Computed values

| Formula | Space group | Case | Functional | Result |
|---|---|---|---|---|
| BN | F-43m | B primary knock-on atom (PKA), PKA bonded to 4 N, 184-atom supercell, 0 K, recoil along [1 1 0.17], 28° from the direction to a bonded neighbor, impact parameter 0.3 Å relative to the B atom 2.5 Å ahead | r²SCAN molecular dynamics | maximum kinetic energy of any atom other than the PKA at a recoil energy of 42.8 eV 8.2 eV; maximum kinetic energy of any atom other than the PKA at a recoil energy of 46.9 eV 8.7 eV; maximum kinetic energy of any atom other than the PKA at a recoil energy of 51.4 eV 9.7 eV |
| molybdenum sulfide MoS2 | - | Mo primary knock-on atom (PKA), 2H, PKA with 6 S neighbours, 150 atoms, T = 0 K, r2SCAN+rVV10 lattice, ≈3° from the reverse of one bond vector, 42° from the closest bond vector, θ_c = 47°, passing 1.3 Å from the S atom 3.8 Å ahead | r²SCAN molecular dynamics | maximum kinetic energy of any atom other than the PKA at a recoil energy of 27.1 eV 4.2 eV; maximum kinetic energy of any atom other than the PKA at a recoil energy of 29.7 eV 4.5 eV |
| Si3N4 | - | Si primary knock-on atom (PKA), β-Si3N4 structure, PKA coordinated by 4 N, 182-atom supercell, 0 K, recoil direction ~3° from [0001] and 31° from the direction to a bonded neighbor, impact parameter 0.1 Å with the Si atom 2.9 Å ahead | r²SCAN molecular dynamics | maximum kinetic energy of any atom other than the PKA at a recoil energy of 42.8 eV 9.4 eV; maximum kinetic energy of any atom other than the PKA at a recoil energy of 51.4 eV 10.9 eV; maximum kinetic energy of any atom other than the PKA at a recoil energy of 61.6 eV 13.7 eV; maximum kinetic energy of any atom other than the PKA at a recoil energy of 74 eV 18.2 eV; maximum kinetic energy of any atom other than the PKA at a recoil energy of 88.7 eV 24.8 eV; maximum kinetic energy of any atom other than the PKA at a recoil energy of 97.2 eV 28.4 eV |